When a (1 1 0)-oriented surface of orthorhombic WIrCo2 in Cmcm (film thickness 9.1 Å) is calculated with r²SCAN+rVV10, the calculated energy gap is 0.0 eV.
We ran HSE on a (0 1 0)-oriented surface of monoclinic ordered Mg0.5Cd0.5Se0.5Te0.5 in Cc (film thickness 13.2 Å) and found that its calculated energy gap is 2.7 eV.
When a (1 0 1)-oriented surface of tetragonal RhPt4Al5 in P4/m (film thickness 11.3 Å) is calculated with HSE, the calculated energy gap is 0.0 eV.
When a (1 1 0)-oriented surface of orthorhombic Sc5Si2Te2 in Cmce (film thickness 12.9 Å) is calculated with HSE, the calculated energy gap is 0.0 eV.